## InGaZnO₄ with an amorphous structure, reaction Zn-O + HF → Zn-F + H-O of one molecule with one Zn-O bond, at one 2.05 Å bond picked for a low transition state, with the attacked Zn bonded to 4 O, and the leaving O to 2 Ga and 2 Zn at angles of 99°, 113° and 126° to the bond, in the product
r2SCAN+rVV10 results
remark: a learned potential made the glass; other bonds change too; the molecule falls apart with no barrier
r(Zn_attacked–O_leaving): 2.96 angstrom
Zn–F distance (attacked atom to the molecule's F): 1.92 angstrom
d(F_molecule–H_transferred): 1.61 angstrom
d(O_leaving–H_transferred): 0.99 angstrom

## Zn₂SiO₄ with an amorphous structure, reaction Zn-O + H2O → Zn-OH + H-O of one molecule with one Zn-O bond, at one 1.96 Å bond picked as typical, with the attacked Zn bonded to 4 O, and the leaving O to 1 Si and 2 Zn at angles of 113° and 121° to the bond, with the molecule beside it, before it reacts
r2SCAN+rVV10 results
remark: a learned potential made the glass; other bonds change too
r(Zn_attacked–O_leaving): 1.94 angstrom
Zn–O distance (attacked atom to the molecule's O): 2.03 angstrom
d(O_molecule–H_transferred): 1.02 angstrom
d(O_leaving–H_transferred): 3.10 angstrom